Calculated properties

Within HSE06, a S_O center in baddeleyite (zirconia) (charge +1, spin 1/2, on the O site with 3 Zr at a mean 2.09 Å, about C1 symmetry, nucleus: O with 4 Zr at 2.14 to 2.33 Å, 2.95 Å from the atom with the most spin) (remark: this charge is never the stable one) is found to have a ¹⁷O isotropic hyperfine coupling constant of -6.10 MHz, an A_dip(¹⁷O) (A∥ = A_iso + 2A_dip) of -2.20 MHz, a quadrupolar coupling constant χ of oxygen-17 of -0.82 MHz, a η of 0.89, a spin density integrated over the atom's Voronoi cell of 0.013 electrons and a spin-up minus spin-down s occupation in the atom's PAW sphere of 0.001 electrons. Within HSE06, N_O–V_Al in θ-alumina (charge -2, spin 1, on the Al site with 4 O at a mean 1.77 Å and the O site with 3 Al at a mean 1.83 Å, about Cs symmetry, nucleus: O with 4 Al at 1.80 to 2.03 Å, 2.68 Å from the atom with the most spin, mean of 2 alike) is found to have a ¹⁷O isotropic hyperfine coupling constant of -4.18 MHz, an A_dip(¹⁷O) (A∥ = A_iso + 2A_dip) of -2.24 MHz, a quadrupolar coupling constant χ of oxygen-17 of -1.00 MHz, a η of 0.39, a spin density integrated over the atom's Voronoi cell of 0.023 electrons and a spin-up minus spin-down s occupation in the atom's PAW sphere of 0.001 electrons. Within PBEsol on HSE06 geometries, La_Hf–Si_Hf in ordered Hf₀.₅Zr₀.₅O₂ (Pc) (polar orthorhombic phase, Hf and Zr in alternate (001) planes, charge 0, spin 1/2, about C1 symmetry, nucleus: O with 2 Hf at 2.07 to 2.12 Å and 1 Zr at 2.14 Å, 2.55 Å from the atom with the most spin) (remark: a lower, rearranged state exists) is found to have a ¹⁷O isotropic hyperfine coupling constant of -7.44 MHz, an A_dip(¹⁷O) (A∥ = A_iso + 2A_dip) of -13.4 MHz, a quadrupolar coupling constant χ of oxygen-17 of 1.06 MHz and a spin density integrated over the atom's Voronoi cell of 0.085 electrons. Within PBEsol on HSE06 geometries, N on O's site next to Y on Hf's site in monoclinic HfO2 (P21/c) (charge -1, spin 1/2, on the O site with 4 Hf at a mean 2.20 Å, about C1 symmetry, nucleus: O with 4 Hf at 2.12 to 2.30 Å, 2.6 Å from the atom with the most spin) (remark: this charge is never the stable one) is found to have a ¹⁷O isotropic hyperfine coupling constant of -11.8 MHz, an A_dip(¹⁷O) (A∥ = A_iso + 2A_dip) of -7.02 MHz, a quadrupolar coupling constant χ of oxygen-17 of -0.77 MHz and a spin density integrated over the atom's Voronoi cell of 0.043 electrons.